{"compound": "O1 Pd1 Ti3", "space_group": "#140", "method": "r2SCAN", "remark": "the magnetic order is undecided", "net spin moment [μB per atom]": 0.3}
{"compound": "full-Heusler LiPd2Ge", "method": "r2SCAN", "net spin moment [μB per atom]": 0.0}